DFT results

YGeTaO6 [P312, #149] by SCAN+rVV10 → energy relative to the P-31c order 2.218 meV/atom